Calculated properties

formula & system & theory & remark & result \\
\hline
amorphous InGaZnO4 with a low mass density of 5.24 g cm⁻³ & O atom (neighbours Ga at 1.83 Å (which has 4 O), Zn at 1.88 Å (3 O), Zn at 1.90 Å (3 O); 3.28 Å from the defect) at an O vacancy (charge 0; the missing O was bonded to 1 In and 2 Zn; nearest metals In at 1.7 Å, Zn at 1.7 Å, Zn at 2.9 Å, Ga at 3.1 Å and Ga at 3.3 Å), 1 eV smearing, energy calibration from the experimental ZnO peak position & r2SCAN with a full core hole & not checked against measurements; a learned potential made the glass & O K-edge XANES peak height (absolute cross section, peak 1 of 3) 1.30 Mb; O K-edge XANES peak height (absolute cross section, 2nd of 3 peaks) 0.95 Mb; oxygen K-edge X-ray absorption cross section at peak 3 of 3 0.59 Mb \\
indium gallium oxide (amorphous, 1 In per 5 Ga) & O atom (neighbours Ga at 1.85 Å (which has 4 O), Ga at 1.90 Å (5 O), In at 2.10 Å (6 O); 2.37 Å from the defect) at an O vacancy (charge +2; the missing O was bonded to 1 In and 2 Ga; nearest metals In at 2.3 Å, Ga at 2.5 Å, Ga at 2.9 Å, Ga at 3.1 Å and Ga at 3.3 Å), 1 eV smearing, energy calibration from the experimental ZnO peak position & LAK with a full core hole on r2SCAN geometries & not checked against measurements; a learned potential made the glass; includes a lasting rearrangement of the glass & O K-edge XANES peak height (absolute cross section, peak 1 of 5) 0.81 Mb; O K-edge XANES peak height (absolute cross section, 2nd of 5 peaks) 0.79 Mb; oxygen K-edge X-ray absorption cross section at peak 3 of 5 0.81 Mb; peak absorption cross section σ_peak at the oxygen K edge (4th peak out of 5) 0.63 Mb; peak absorption cross section σ_peak at the oxygen K edge (5th peak out of 5) 0.56 Mb \\
amorphous In2O3 & O atom (neighbours In at 2.04 Å (which has 4 O), In at 2.07 Å (5 O), In at 2.13 Å (5 O); 2.83 Å from the defect) at an O vacancy (charge +2; the missing O was bonded to 3 In; nearest metals In at 2.3 Å, In at 2.4 Å, In at 3.3 Å, In at 3.4 Å and In at 4.0 Å), 1 eV broadening, energy scale calibrated to ZnO's measured peak & LAK with a full core hole on r2SCAN geometries & not checked against measurements; a learned potential made the glass; includes a lasting rearrangement of the glass & O K-edge XANES peak height (absolute cross section, peak 1 of 3) 1.20 Mb; O K-edge XANES peak height (absolute cross section, 2nd of 3 peaks) 0.62 Mb; oxygen K-edge X-ray absorption cross section at peak 3 of 3 0.48 Mb \\
amorphous In-Ga oxide (In:Ga = 1:2) & O atom (neighbours Ga at 1.97 Å (which has 5 O), In at 2.15 Å (5 O), Ga at 2.15 Å (6 O), In at 2.28 Å (6 O)), defect-free, quenched sample 1, 1 eV broadening, energy scale calibrated to ZnO's measured peak & r2SCAN with half a core hole & not checked against measurements; a learned potential made the glass & O K-edge XANES peak height (absolute cross section, peak 1 of 4) 1.06 Mb; O K-edge XANES peak height (absolute cross section, 2nd of 4 peaks) 1.13 Mb; oxygen K-edge X-ray absorption cross section at peak 3 of 4 0.86 Mb; peak absorption cross section σ_peak at the oxygen K edge (4th peak out of 4) 0.68 Mb \\